Simulation summary

Calculations on YBeAl (P-6m2) with PBEsol yield a shear modulus G of 63 GPa and an elastic modulus (E) of 150 GPa.
Calculations on a (310) slab of tetragonal WOF4 (tungsten oxytetrafluoride) (I4, No. 79) with r2SCAN yield a surface energy of 0.1 J m⁻².
Calculations on cubic tantalum cobalt antimonide Ta6CoSb (Pm-3, No. 200) with r2SCAN yield a shear modulus G of 80 GPa and an elastic modulus (E) of 211 GPa.
Calculations on triclinic lead molybdenum oxide Pb3MoO6 (P-1, No. 2) with r2SCAN yield a formation energy per atom of -1.7 eV atom⁻¹.